DFT results

With SCAN+rVV10, we obtain for ZnIn [P63/mmc] a volume of 20.3 Å³/atom.
With PBEsol, we obtain for Ge$_{2}$Si [I4$_{1}$/amd] a volume of 21.7 Å³/atom.
Calculations on InGa$_{3}$AsSb$_{3}$ [P3m1] with HISS yield a volume of 28.3 Å³/atom.
With HSE06, we obtain for RbKCsTiOF$_{5}$ [Imm2] a volume of 21.5 Å³/atom.
Calculations on ScRhNi$_{2}$ [P4/mmm] with PBEsol yield a volume of 13.0 Å³/atom.
Calculations on CuPbGeAs$_{3}$ [P1] with MACE-MPA-0 (machine-learned potential) yield a volume of 25.2 Å³/atom.
Calculations on PdNb$_{2}$Te$_{6}$ [C2/m] with optB88-vdW yield a volume of 28.8 Å³/atom.
With PET-OMAD-S+D3(BJ) (machine-learned potential), we obtain for Sc$_{2}$InYN$_{4}$ [P4mm] a volume of 12.1 Å³/atom.
With BEEF-vdW, we obtain for Zn$_{4}$InGaO$_{7}$ [P6$_{3}$/mmc] a volume of 12.5 Å³/atom.
Calculations on SrCa$_{3}$Sn$_{2}$O$_{8}$ [Pm] with r2SCAN+rVV10 yield a volume of 13.3 Å³/atom.
Calculations on TiRh7 [Fm-3m] with GFN1-xTB (tight binding) yield a volume of 14.2 Å³/atom.
Calculations on Rb$_{2}$NaCaF$_{6}$ [Fm$\bar{3}$m] (under 3 GPa) with PBEsol yield a volume of 16.2 Å³/atom.
With r2SCAN+rVV10, we obtain for Y4RuZn3 [P4/mmm] a volume of 21.6 Å³/atom.
Calculations on TlTeH [P$\bar{1}$] with r2SCAN+rVV10 (remark: doubtful: it relaxed to a cell whose proportions differ from the given one's by over 8%) yield a volume of 29.7 Å³/atom.
With LDA, we obtain for GaAl$_{2}$PAs$_{2}$ [P3m1] (under 2 GPa) a volume of 21.1 Å³/atom.
With LDA, we obtain for Cu$_{3}$SbTe$_{2}$S$_{2}$ [Cmm2] a volume of 22.3 Å³/atom.
With mBEEF, we obtain for Rb3K2AgBiSb [R3m] a volume of 41.3 Å³/atom.
With optPBE-vdW, we obtain for K$_{2}$LiGaF$_{6}$ [Fm$\bar{3}$m] a volume of 13.1 Å³/atom.
With PET-OMAD-S (machine-learned potential), we obtain for TaTiN$_{2}$ [P$\bar{6}$2m] a volume of 10.1 Å³/atom.
With GFN1-xTB (tight binding), we obtain for Mo$_{2}$WSe$_{6}$ [Cm] (under 0.5 GPa) (remark: doubtful: it relaxed to a cell whose proportions differ from the given one's by over 8%) a volume of 19.2 Å³/atom.
Calculations on VZn$_{3}$Ga$_{3}$ [R$\bar{3}$m] with PET-MAD-S 1.6 (machine-learned potential) yield a volume of 15.6 Å³/atom.
Calculations on KAg$_{3}$ZrSe$_{4}$ [P$\bar{4}$3m] with r2SCAN yield a volume of 30.3 Å³/atom.
With SevenNet-l3i5 (machine-learned potential), we obtain for MgZnSe$_{2}$ [R3m] a volume of 25.4 Å³/atom.
With PET-OMat-S (machine-learned potential), we obtain for ZrTiV$_{2}$N$_{2}$ [Pm] a volume of 12.4 Å³/atom.